Simulation summary

| Compound | System | Method | Remark | Enthalpic barrier at 298 K from infinitely separated reactants along the singlet reaction path [kJ mol⁻¹] |
|---|---|---|---|---|
| oxidative-addition channel of the gas-phase Ir(acac)(CO)2 + NH3 reaction leading to IrH(acac)(NH2)(CO)2 | acac: acetylacetonate | PBE0-D3(BJ)//ωB97X-D3(BJ) | the same calculation in ωB97M-V missed its lab check on activation energies | 156.5 |